Simulation summary

the surface step MoO2Cl2* + B* → MoO2Cl* + BCl* on an Mo(321) slab carrying 16.2 preadsorbed B atoms per nm² (surface cell area 1.11 nm²) was studied in r²SCAN+rVV10//rev-vdW-DF2 (remark: the same calculation in rev-vdW-DF2 missed its lab check on clean surfaces' barriers; it may split as it lands; the barrier may be far too high, as the path may not begin at the reactant's lowest pose; the surface itself rearranges; the layer rearranges into a higher form than its reference, and a lower one may exist; the search may have missed a lower arrangement of the layer), where its ΔE‡ from the separately adsorbed reactants equals 1.45 eV. Within DD-r²SCAN, Y-site Fe in cubic Y2O3 (minimum-energy configuration at every charge state) (remark: the supercell may bias an open shell's anisotropy; not checked against measurements) is found to have a lowest eigenvalue of the elastic dipole tensor in charge state 0 (positive for lattice expansion) of -13.0 eV, an intermediate eigenvalue of the elastic dipole tensor in charge state 0 (positive for lattice expansion) of -13.0 eV and a largest eigenvalue of the defect force-dipole tensor at charge 0 (positive when the defect expands the lattice) of -9.7 eV. The reaction Ba* + 2 F* + 2 HCOOH(g) → Ba vacancy + Ba(HCOO)2(g) + 2 HF(g) at a top Ba atom (originally bonded to 7 F) on BaF2(111) (1.48 nm² cell) was studied in ωB97M-V//r²SCAN+rVV10 (remark: r2SCAN+rVV10 missed its lab check on which materials etch), where its net reaction energy per atom removed equals 5.67 eV. Within DFT-r2SCAN, layered hexagonal (held flat) Al0.67Sc0.33N with C on 4.17% of the anion sites and O on 4.17% of the anion sites (zero stress, one Al32Sc16C2N44O2 special quasirandom structure (SQS)) (remark: not checked against measurements) is found to have a cell parameter a of 3.427 Å and a lattice constant c of 4.334 Å.